Computed values

Formula & Symmetry & Case & Method & Remark & Result \\
\hline
O-transfer step from adsorbed WOCl₄ to the W(110) surface, WOCl₄* → WCl₄* + O* & - & - & harmonic transition-state theory on rev-vdW-DF2 & this method missed its lab check on barriers; it probably has a faster way to split & log10 of the forward rate constant in s⁻¹ (200 °C) 11.2; log10 of the forward rate constant in s⁻¹ (300 °C) 11.5; log10 of the forward rate constant in s⁻¹ (400 °C) 11.7; log10 of the backward rate constant in s⁻¹ (300 °C, per site at unit coverages) 2.0; log10 of the reaction probability per collision from the gas (300 °C) 0.0 \\
gas-phase dissociative electron attachment e⁻ + BMe2(OH) → BMe2⁻ + OH & - & - & ωB97M-V//ωB97X-D3(BJ) & not checked against measurements & thermochemical threshold energy at 0 K 6.37 eV \\
amorphous In-Ga-Zn oxide (In:Ga:Zn = 3:2:1) & - & O atom (bonded to 2 In, 1 Ga and 1 Zn; 3.65 Å from the defect) at interstitial H (charge -1; as a hydroxyl; nearest metals Ga at 2.3 Å, Zn at 2.5 Å, Ga at 2.6 Å, In at 2.8 Å and In at 2.8 Å) & DFT-r2SCAN & not checked against measurements; a learned potential made the glass; metals trap two of the electrons, and in HSE06 such forms are almost never as stable as charge +1; includes a lasting rearrangement of the glass; without the cell's charged background, about 0.2 eV higher per unit of positive charge; with the core hole its sign may differ & initial-state O 1s binding-energy shift (relative to its element's mean in the defect-free film) -0.60 eV; initial-state O 1s binding-energy shift (relative to the same atom without the defect) 0.00 eV \\
bare Si(100) in the p(2×2) buckled-dimer reconstruction & - & surface Si atom (bonded to 3 Si, and to Si of the adsorbate; 0.2 Å below the adsorbate-free surface's top heavy atom) beside reacted SiMe3F (split into C3H9Si (on Si) and F (on Si)), coverage 0.85 per nm² & r2SCAN+rVV10 & other products may be lower & shortest bond length Si-Si 2.36 Å; longest bond length Si-Si 2.41 Å; bond length Si-Si (to the adsorbate) 2.35 Å \\
amorphous In-Ga-Zn-O (In:Ga:Zn = 5:1:3) & - & Ga atom (bonded to 4 O; 3.19 Å from the defect) at an O vacancy (charge +2; the missing O was bonded to 1 In, 1 Ga and 2 Zn; nearest metals Zn at 2.0 Å, Zn at 2.3 Å, In at 2.6 Å, Ga at 2.9 Å and Ga at 3.2 Å) & DFT-r2SCAN & such values missed their lab check; a learned potential made the glass; includes a lasting rearrangement of the glass & quadrupole coupling C_Q of ⁷¹Ga 10.0 MHz; field-gradient asymmetry η 0.34 \\
(101) surface of α-cristobalite SiO₂ with a single-silanol density of 4.9 nm⁻² & - & C atom (in C4H11NSi; bonded to 3 H and C; one of 2 alike) of the adsorbed product of the step O-SiH2(NEt2)* + H → O-SiH(NEt2)* + H2 (earlier: SiH2(NEt2)2 binds at O-H and loses NEt2 as HNEt2), coverage 0.61 per nm² & HSE06 ΔSCF on r2SCAN+rVV10 geometries & its lab check passed, but had no case like this; the product may have lower forms & core-level C 1s binding energy (from the vacuum level of the adsorbate-free surface, calibrated to one measured line) 290.34 eV \\
interstitial H in amorphous In-Ga-Zn oxide (In:Ga:Zn = 1:2:1) & - & 171-atom sample no. 7 & HSE06 (relaxed in HSE06) & a learned potential made the glass; not checked against measurements; the RPA puts such levels lower in energy & transition level below conduction band (+1/-1, between each charge's most stable site, counting only the hydride at -1) -0.50 eV; transition level below conduction band (+1/-1, between each charge's most stable site) -0.49 eV \\
bulk solid phase of NiCl₂ & R-3m & etch reaction NiCl2(s) + SMe2(g) → NiCl2(SMe2)(g) & r2SCAN+rVV10 & - & overall reaction energy per atom removed 1.34 eV \\
perovskite polymorph of KNbO₃ & - & (001) film at +3% biaxial strain, space group Amm2, pseudocubic axes a ≤ b & PBEsol on r2SCAN+rVV10 geometries & this method missed its lab check & optical permittivity along a 4.74; optical permittivity along b 4.74; optical permittivity along c 5.55 \\
interstitial O₂ in amorphous In-Zn-O (In:Zn = 1:3) & - & at a site beside a void where it rests at charge 0 as a triplet O2 molecule, with O bonded to no metal, and O bonded to Zn at 2.30 Å, Fermi level at the conduction band minimum, against O2 gas & DD-PBE0 & a learned potential made the glass; not checked against measurements, and a related check on crystals missed; without dispersion; one site in one model & formation energy (charge 0) 1.53 eV; formation energy (charge -1) 0.64 eV; formation energy (charge -2) 0.01 eV \\
180° DW on (010) in o-Zr₀.₉₄₄Ti₀.₀₅₆O₂ (Pca21) & - & with the tetragonal pattern kept and the polar layers in register, one random arrangement of 216 sites & HSE06 on r2SCAN+rVV10 geometries & not checked against measurements; the walls aren't all flat & wall energy 210 mJ/m² \\
a-Al₂O₃ slab with 7.2 surface OH per nm² & - & bis(tert-butylimido)bis(dimethylamido)molybdenum adsorbed on a full inhibitor layer of butylphosphonic acid (bound by BuPO3H2 + OH* → PC4H10O3* + H2O; 5.4 per nm²), less one molecule per cell,, 1.11 nm² cell, gas at 10 Pa & transition-state theory on rev-vdW-DF2//r2SCAN+rVV10 & not checked against measurements; crowded by its periodic images; one patch of a glass that a learned potential made; the reference layer relaxed to a lower form; the slab has a lower form; with estimated vibrations & log10 of the equilibrium fractional coverage by the intact molecule, ignoring reactions (250 °C) -9.2 \\